AcBi$_2$Li$_2$Na (P$\bar{3}$m1) was studied in r²SCAN+rVV10, where its u$_{rms}$,∥c(Na, 298 K) equals 0.136 Å, its root mean square atomic displacement (Na, ⊥ c, 298 K) equals 0.138 Å, its u$_{rms}$,∥c(Li, 298 K) equals 0.165 Å, its root mean square atomic displacement (Li, ⊥ c, 298 K) equals 0.130 Å, its u$_{rms}$,∥c(Ac, 298 K) equals 0.093 Å and its root mean square atomic displacement (Ac, ⊥ c, 298 K) equals 0.096 Å.
Within r²SCAN+rVV10, Ba$_4$In$_2$S$_5$Te$_2$ (P4/mbm) is found to have a u$_{rms}$,∥c(S, 298 K) of 0.108 Å and a root mean square atomic displacement (S, ⊥ c, 298 K) of 0.113 Å.
Li$_3$O$_4$V (Pnma) was studied in DFT-r2SCAN, where its O a-axis RMS displacement at 298 K equals 0.094 Å, its u$_{rms}$(O) along b at 298 K equals 0.094 Å and its u$_{rms}$,∥c(O, 298 K) equals 0.101 Å.
Cu$_6$S$_8$SiW (P6$_3$mc) was studied in DFT-r2SCAN, where its u$_{rms}$,∥c(Cu, 298 K) equals 0.111 Å, its root mean square atomic displacement (Cu, ⊥ c, 298 K) equals 0.116 Å, its u$_{rms}$,∥c(W, 298 K) equals 0.077 Å, its root mean square atomic displacement (W, ⊥ c, 298 K) equals 0.082 Å, its u$_{rms}$,∥c(Si, 298 K) equals 0.079 Å and its root mean square atomic displacement (Si, ⊥ c, 298 K) equals 0.084 Å.
Within DFT-r2SCAN, AgO$_8$ScW$_2$ (C2/c) is found to have an Ag a-axis RMS displacement at 298 K of 0.098 Å, a u$_{rms}$(Ag) along b at 298 K of 0.113 Å, a u$_{rms}$,∥c(Ag, 298 K) of 0.098 Å, a Sc a-axis RMS displacement at 298 K of 0.075 Å, a u$_{rms}$(Sc) along b at 298 K of 0.086 Å and a u$_{rms}$,∥c(Sc, 298 K) of 0.076 Å.
Within r²SCAN+rVV10, BaSr3Sb2O (I4mm) is found to have a u$_{rms}$,∥c(O, 298 K) of 0.135 Å and a root mean square atomic displacement (O, ⊥ c, 298 K) of 0.089 Å.
F$_6$SrW (P$\bar{1}$) was studied in r²SCAN+U, where its Sr a-axis RMS displacement at 298 K equals 0.121 Å, its u$_{rms}$(Sr) along b at 298 K equals 0.106 Å, its u$_{rms}$,∥c(Sr, 298 K) equals 0.108 Å, its W a-axis RMS displacement at 298 K equals 0.110 Å, its u$_{rms}$(W) along b at 298 K equals 0.097 Å and its u$_{rms}$,∥c(W, 298 K) equals 0.093 Å.
Sb$_2$Se$_5$Sn$_2$ (P$\bar{3}$m1) was studied in r²SCAN+rVV10, where its u$_{rms}$,∥c(Sn, 298 K) equals 0.147 Å, its root mean square atomic displacement (Sn, ⊥ c, 298 K) equals 0.112 Å, its u$_{rms}$,∥c(Sb, 298 K) equals 0.157 Å, its root mean square atomic displacement (Sb, ⊥ c, 298 K) equals 0.128 Å, its u$_{rms}$,∥c(Se, 298 K) equals 0.130 Å and its root mean square atomic displacement (Se, ⊥ c, 298 K) equals 0.103 Å.